Compound, Symmetry, System, Functional, Remark, Defect formation energy [eV]
AgNCO, "Cmcm, orthorhombic", "neutral missing nitrogen atom, vs. pure elements, 32 atoms/cell", r²SCAN+D3(BJ)-ATM, -, -0.77
Sc2Pt4AlSi3, P-4m2, "neutral Si-on-Sc antisite, 40-atom cell, from the pure elements", MS-PBEl, doubtful: it includes the strain energy of another functional's geometry, 4.25
Cd3ZnS3Se, Amm2, "neutral S-on-Se antisite, 32-atom cell, from the pure elements", DFT-r2SCAN, -, -0.30
FeVP2O8F2, P-1, "neutral F vacancy, 28-atom cell, from the pure elements", DFT-HSE06, doubtful: it includes the strain energy of another functional's geometry, 2.56
zirconium gallium antimonide Zr10Ga3Sb3, "P-62m, hexagonal", "neutral missing gallium atom, vs. pure elements, 32 atoms/cell", DFT-HSE06, doubtful: it includes the strain energy of another functional's geometry, 4.08
calcium copper silicide CaCu4Si3, "P4/mmm, tetragonal", "neutral missing silicon atom (5-fold site), vs. pure elements, 32 atoms/cell", DFT-r2SCAN, -, 1.79
barium gold silver silicide Ba2Au4AgSi3, "P-4m2, tetragonal", "neutral missing barium atom, vs. pure elements, 30 atoms/cell", DFT-PBEsol, -, 3.65
titanium gold carbide Ti3AuC, "Cmcm, orthorhombic", "neutral titanium on the gold site, vs. pure elements, 30 atoms/cell", DFT-r2SCAN, -, 1.84
YCo4Ni8, C2/m, "neutral Co-on-Ni antisite (10-fold site), 26-atom cell, from the pure elements", DFT-HSE06, doubtful: it includes the strain energy of another functional's geometry, 0.24
SrCa2Pt8Pd, C2/m, "neutral Pd-on-Pt antisite (7-fold site), 36-atom cell, from the pure elements", DFT-PBEsol, -, 0.29
V-Mn-Al compound V12MnAl3, "Pmmm, orthorhombic", "neutral missing vanadium atom (site 2 of 5), vs. pure elements, 32 atoms/cell", SG4, doubtful: it includes the strain energy of another functional's geometry, 2.36
B3P2As, Pmm2, "neutral B vacancy (site 3 of 4), 24-atom cell, from the pure elements", DFT-HSE06, doubtful: it includes the strain energy of another functional's geometry, 3.71
yttrium copper selenide Y2CuSe, "P21/m, monoclinic", "neutral missing yttrium atom (7-fold site), vs. pure elements, 32 atoms/cell", DFT-r2SCAN, -, 2.97
tantalum niobium vanadium nitride Ta4NbVN6, "P-6, hexagonal", "neutral missing nitrogen atom, vs. pure elements, 36 atoms/cell", DFT-r2SCAN, -, 3.39
sodium actinium iron hydride NaAcFeH6, "P3m1, trigonal", "neutral missing sodium atom, vs. pure elements, 54 atoms/cell", PET-OMat-S (machine-learned potential), -, 0.94
ordered In0.125Ga0.875As, "Pm, monoclinic", "neutral missing arsenic atom (site 8 of 8), vs. pure elements, 32 atoms/cell", DFT-r2SCAN, -, 3.60
La-Ir-Pt-Sn compound La2Ir3PtSn4, "P-4m2, tetragonal", "neutral missing iridium atom (5-fold site), vs. pure elements, 30 atoms/cell", rev-vdW-DF2, doubtful: it includes the strain energy of another functional's geometry, -0.10
Sn2Pt3SSe9, "P3m1, trigonal", "neutral selenium on the platinum site (site 1 of 3), vs. pure elements, 45 atoms/cell", r²SCAN+D3(BJ), -, 2.12
Y-Ag-Al compound YAgAl, "P-6m2, hexagonal", "neutral missing yttrium atom (site 1 of 2), vs. pure elements, 36 atoms/cell", DFT-r2SCAN, doubtful: a label or description may not fit the structure that was computed, 3.05
La8Sb5Te, "I-4, tetragonal", "neutral missing lanthanum atom (site 1 of 2), vs. pure elements, 28 atoms/cell", r²SCAN+D3(BJ), -, 1.74
cesium rubidium silver antimonide CsRbAgSb, "P21/m, monoclinic", "neutral missing antimony atom, vs. pure elements, 32 atoms/cell", DFT-HSE06, doubtful: it includes the strain energy of another functional's geometry, 3.19
CdCoC2O6, "R-3, rhombohedral", "neutral cadmium on the cobalt site, vs. pure elements, 40 atoms/cell", DFT-HSE06, doubtful: it includes the strain energy of another functional's geometry, 1.20
magnesium vanadium oxide MgV4O8, "Pm, monoclinic", "neutral magnesium on the vanadium site (site 4 of 4), vs. pure elements, 26 atoms/cell", r²SCAN+D3(BJ)-ATM, doubtful: it includes the strain energy of another functional's geometry, -0.57
Cd5Zn2S4Se3, "R3m, rhombohedral", "neutral missing cadmium atom (site 5 of 5), vs. pure elements, 42 atoms/cell", DFT-r2SCAN, -, 3.35